Computed values

PtNi2Co3 in P4/mmm; r2SCAN+SOC; density of states within about 0.2 eV of the Fermi level: 0.955 states/eV per atom; largest spin moment on one atom: 2.017 μB; largest orbital moment on one atom, in size: 0.088 μB